Computed values

At the LDA level, a two-dimensional (2D) nanosheet of molybdomenite (PbSeO3) (1-layer slab) shows an energy of cleavage of 0.95 J m⁻². At the r2SCAN+rVV10 level, NaCl-type RbH (110) (8.4-Å-thick slab) shows a conduction band minimum below the vacuum level of 0.59 eV. According to r²SCAN, ordered In0.5Al0.5P0.5As0.5 (11-20) (#160) (8.2-Å-thick slab) (remark: doubtful: it includes the strain energy of another functional's geometry) has a surface energy per unit area of 0.66 J m⁻². According to PBE+D3, a cadmium dopant on an aluminum site (CdAl) (site 2 of 2) in Al5GaN6 (#157) (20% Cd doping) (remark: doubtful) has a net spin magnetisation per cell of 0.946 μB.